titanium monosilicide (P4/mmm, no. 123), with the lattice vectors of TiAl / AM05 (remark: doubtful) / density of electronic states g(E) within roughly 0.2 eV on either side of the Fermi level: 0.575 states/eV per atom
Cs4Na4Po3Te (I4mm) / SCAN+rVV10 (remark: doubtful: it includes the strain energy of another functional's geometry) / E_form: -1.03 eV atom⁻¹
barium metagermanate (R-3, no. 148), under biaxial strain of +0.5% in the (11-20) plane / r2SCAN / lattice parameter c: 17.51 Å / crystallographic density Dx: 6.016 g/cm3 / average nearest-neighbour interatomic distance: 2.039 Å / d_min(Ba–first shell): 2.497 Å / largest Ba–ligand distance in the first coordination shell: 2.500 Å / lattice strain Δd/d0 of the (11-20) planes: -0.394 % [experimental value: unstrained BaGeO3 (hexagonal): density = 4.73 g/cm³]
Zr3NbC4 (Cmmm, no. 65) / PBEsol / density of electronic states g(E) within roughly 0.2 eV on either side of the Fermi level: 0.244 states/eV per atom
CsCl-type ruthenium monosilicide, uniaxially strained by -3.6% along [111] / PBEsol / volume per atom: 12.2 Å3/atom
TaMoRu2Au2 (Amm2, no. 38) / LDA / calculated band gap: 0.00 eV
Mg7S2Se3Te2 (R3m, no. 160), ε_biax = +2% in the (0001) plane, all other strains zero / PBEsol / average nearest-neighbour interatomic distance: 2.576 Å / d_min(Mg–first shell): 2.461 Å / largest Mg–ligand distance in the first coordination shell: 2.809 Å
MgBeGe2P4 (I-4, no. 82) / HSE06 (remark: without LO-TO splitting) / ω_max(Γ): 534 cm-1
InGa2Al2N5 (Cm) / AM05 / calculated band gap: 1.64 eV
La4SiSeS2 (P2/m), on the lattice of Y4SiSeS2 / AM05 / density of electronic states g(E) within roughly 0.2 eV on either side of the Fermi level: 0.393 states/eV per atom
NaAlS2 (C2/c, no. 15) / LDA (remark: doubtful: it relaxed to a cell whose proportions differ from the given one's by over 8%) / compression modulus: 30 GPa
Sr4Sb2O (I4mm) / HSE06 / calculated band gap: 1.53 eV